First-principles data

[r²SCAN] Ac3Se4 (I-43d, no. 220): density = 7.98 g/cm³, energy above competing phases = 22 meV/atom, cohesive energy = 5.24 eV/atom, states at Fermi level = 0.93 per eV per atom
[r²SCAN] silicon(IV) oxide (SiO2) (I4_1/amd, no. 141): density = 3.89 g/cm³, energy above competing phases = 219 meV/atom, cohesive energy = 6.22 eV/atom; vs measured: SiO2 (amorphous, fused quartz glass): density = 2.2 g/cm³ (293 K); SiO2 (phase not stated): cohesive energy = 6.43 eV per atom (heats of formation)
[r²SCAN] CsScTe2 (C2/c, no. 15): density = 3.88 g/cm³, cohesive energy = 3.70 eV/atom
[r²SCAN] Fe2TcIn (Cmcm, no. 63): density = 8.55 g/cm³, energy above competing phases = 50 meV/atom, cohesive energy = 4.48 eV/atom, states at Fermi level = 0.57 per eV per atom
[optB86b-vdW] In5O5(OH)Cl4 (P2_1/m, no. 11): density = 4.68 g/cm³, energy above competing phases = 19 meV/atom
[r2SCAN+U] Sr7CrTa4V4O24 (Cmm2, no. 35): density = 6.56 g/cm³, energy above competing phases = 39 meV/atom
[r²SCAN] Zn2TiSnN4 (Pmn2_1, no. 31): density = 5.78 g/cm³, energy above competing phases = 14 meV/atom, cohesive energy = 4.32 eV/atom
[r²SCAN] TbZr2Co9 (R-3m, no. 166): density = 8.78 g/cm³, energy above competing phases = 35 meV/atom, states at Fermi level = 1.06 per eV per atom
[r²SCAN] CsBa2ReO6 (P21/c): density = 6.29 g/cm³, energy above competing phases = 40 meV/atom, cohesive energy = 5.34 eV/atom
[r²SCAN] CuP15 (P2_1/c, no. 14), no spin: density = 2.34 g/cm³, cohesive energy = 3.47 eV/atom
[r²SCAN] Pb8Cr7OsO32 (P1, no. 1): density = 6.34 g/cm³, energy above competing phases = 17 meV/atom, cohesive energy = 4.72 eV/atom
[r²SCAN] Na3SF (Pnma): density = 2.33 g/cm³, cohesive energy = 3.33 eV/atom
[r2SCAN+rVV10] aluminium orthoborate (AlBO3) (C2/c, no. 15): density = 3.82 g/cm³, energy above competing phases = 45 meV/atom, cohesive energy = 6.69 eV/atom
[r2SCAN+rVV10] π-phase stannous selenide: density = 5.93 g/cm³, energy above competing phases = 16 meV/atom, cohesive energy = 3.55 eV/atom; vs measured: SnSe (Pnma): cohesive energy = 619 kJ/mol (heats of formation); SnSe (orthorhombic, Pnma): density = 6.179 g/cm³ (300 K)
[r2SCAN+rVV10] K13Ga19S32 (P1, no. 1): density = 3.06 g/cm³, energy above competing phases = 45 meV/atom, cohesive energy = 3.74 eV/atom
[r²SCAN] Ti22N29 (C2/m, no. 12): density = 4.49 g/cm³, energy above competing phases = 69 meV/atom, cohesive energy = 6.39 eV/atom, states at Fermi level = 0.10 per eV per atom